Crystal, Space group, Method, Remark, Heat of formation [eV per atom]
monoclinic Al₄Ga₂Sb₃As₃, Cm, r²SCAN+D4, doubtful: it includes the strain energy of another functional's geometry, -0.33
hexagonal Ni₃CoSi₂, P6̄m2, HSE06, doubtful: it includes the strain energy of another functional's geometry, -0.38
VSnS2Se2, P-3m1, r²SCAN-L, doubtful: it includes the strain energy of another functional's geometry, -0.62
cubic Ru₃LiC, Pm3̄m, PBEsol, -, 0.31